Computed values

We ran HSE06 hybrid DFT on Mg2Rh (space group I4/mcm) and found that its electronic density of states near the Fermi level (within about 0.2 eV) is 0.272 states/eV per atom. We ran HSE12 on Hf₂WTiSi₄ (space group Pmm2) (constrained to the Nb₂WTiSi₄ lattice) and found that its electronic density of states near the Fermi level (within about 0.2 eV) is 0.413 states/eV per atom. When PtPdPb (space group C2/m) is calculated with DFT-LDA, the electronic density of states near the Fermi level (within about 0.2 eV) is 0.373 states/eV per atom. We ran MS-PBEl on Zr₂N₂Te (space group P6₃/mmc) and found that its electronic density of states near the Fermi level (within about 0.2 eV) is 0.102 states/eV per atom. We ran HSE06 hybrid DFT on NiAl (space group Imma) and found that its electronic density of states near the Fermi level (within about 0.2 eV) is 0.166 states/eV per atom and its mean Fermi speed is 9.636 10⁵ m/s. We ran TM on Sc₂Zr₂Cd (space group I4/mmm) and found that its electronic density of states near the Fermi level (within about 0.2 eV) is 1.038 states/eV per atom. When SrAu₂Sn₂ (space group I4/mmm) is calculated with rev-vdW-DF2, the electronic density of states near the Fermi level (within about 0.2 eV) is 0.460 states/eV per atom. We ran HSE06 hybrid DFT on HfInS₂ (space group R3̄m) and found that its electronic density of states near the Fermi level (within about 0.2 eV) is 0.327 states/eV per atom and its mean Fermi speed is 7.205 10⁵ m/s. When Ba₂Ta₂Se₂OF₂ (space group I4/mmm) is calculated with GAM, the electronic density of states near the Fermi level (within about 0.2 eV) is 0.423 states/eV per atom. When BiTe3 (space group P4/mmm) is calculated with r2SCAN meta-GGA (remark: doubtful), the electronic density of states near the Fermi level (within about 0.2 eV) is 0.551 states/eV per atom. When LuCuSn (space group P6₃mc) is calculated with r2SCAN+SOC, the electronic density of states near the Fermi level (within about 0.2 eV) is 0.129 states/eV per atom. We ran MS1 on TiTa₃ (space group Cmcm) and found that its electronic density of states near the Fermi level (within about 0.2 eV) is 1.586 states/eV per atom. We ran optB88-vdW on Pt₅Ag₃ (space group R3̄m) (constrained to the Pt₅Pd₃ lattice) and found that its electronic density of states near the Fermi level (within about 0.2 eV) is 0.715 states/eV per atom. We ran WC on Ru3Cu2Ag (space group P3m1) and found that its electronic density of states near the Fermi level (within about 0.2 eV) is 1.041 states/eV per atom, its spin polarisation near the Fermi level is -1.64 % and its maximum local spin moment is 0.326 Bohr magnetons. We ran PBEsol+SOC on CoZnSb (space group F4̄3m) and found that its electronic density of states near the Fermi level (within about 0.2 eV) is 0.741 states/eV per atom. When Nb₄Co (space group Fmmm) is calculated with HSE06 hybrid DFT, the electronic density of states near the Fermi level (within about 0.2 eV) is 0.867 states/eV per atom. We ran WC on YNiZn₄ (space group R3m) (constrained to the YPdZn₄ lattice) and found that its electronic density of states near the Fermi level (within about 0.2 eV) is 0.581 states/eV per atom. When ScNi₄Cu (space group F4̄3m) is calculated with DFT-LDA, the electronic density of states near the Fermi level (within about 0.2 eV) is 1.001 states/eV per atom. When LaHf₃ (space group Cmmm) is calculated with DFT-LDA, the electronic density of states near the Fermi level (within about 0.2 eV) is 1.309 states/eV per atom and the mean Fermi speed is 3.700 10⁵ m/s. We ran r2SCAN+SOC on NiCuIn₄ (space group P4/mmm) (at 1.5 GPa) and found that its electronic density of states near the Fermi level (within about 0.2 eV) is 0.336 states/eV per atom. We ran WC on ordered Sn₀.₅Ge₀.₅ (space group Pmma) (at 2 GPa) and found that its electronic density of states near the Fermi level (within about 0.2 eV) is 0.089 states/eV per atom. When CuZnSn₂O₆ (space group R3) is calculated with AM05, the electronic density of states near the Fermi level (within about 0.2 eV) is 0.409 states/eV per atom, the spin polarisation near the Fermi level is -99.84 % and the maximum local spin moment is 0.618 Bohr magnetons. We ran HSE12s on TiIrZnCu (space group F4̄3m) and found that its electronic density of states near the Fermi level (within about 0.2 eV) is 0.665 states/eV per atom and its mean Fermi speed is 4.525 10⁵ m/s. When TiTa₃Nb₂C₃ (space group P3m1) is calculated with r2SCAN meta-GGA, the electronic density of states near the Fermi level (within about 0.2 eV) is 0.453 states/eV per atom.